| compound | space group | method | imaginary part of the interband dielectric function at 3 eV | imaginary part of the interband dielectric function at 5 eV |
|---|---|---|---|---|
| ZnAu3Ag4 | No. 71 | r2SCAN | 3.7 | 4.0 |